Simulation summary

Calculations on the gas-phase reaction Si(OEt)4 → SiH(OEt)3 + MeCHO with transition-state theory on ωB97M(2)//PBE0-D3(BJ) (remark: not checked against measurements) yield a log10 of the high-pressure rate constant in s⁻¹ (200 °C) of -20.6, a log10 of the high-pressure rate constant in s⁻¹ (300 °C) of -14.6 and a log10 of the high-pressure rate constant in s⁻¹ (400 °C) of -10.4. With optB88-vdW//rev-vdW-DF2, we obtain for EtCp + O → cyclo[C(CHCH3)CHCHCHCH] + OH (all species adsorbed on Ir(111)) (remark: the same calculation in rev-vdW-DF2 missed its lab check; the barrier may be too low, as DFT didn't follow the whole path) an activation barrier from the separately adsorbed reactants of 1.07 eV. With RPBE//rev-vdW-DF2, we obtain for an adlayer of SiCl on Ni/Si-terminated NiSi(010) (axes b < a < c) (1.16 nm² cell) (remark: not checked against measurements) a mean formation energy per adsorbate (0.9 per nm², against SiH4(g), HCl(g) and H2(g)) of -1.42 eV, a mean formation energy per adsorbate (6.9 per nm², against SiH4(g), HCl(g) and H2(g)) of -1.40 eV, a mean formation energy per adsorbate (7.8 per nm², against SiH4(g), HCl(g) and H2(g)) of -1.15 eV and a mean formation energy per adsorbate (8.7 per nm², against SiH4(g), HCl(g) and H2(g)) of -0.91 eV. Calculations on the unimolecular gas-phase decomposition of InH(OH2) to InH + H2O with r2SCAN-D4//ωB97X-D3(BJ) (remark: not checked against measurements) yield a bond dissociation energy at 0 K of 0.31 eV.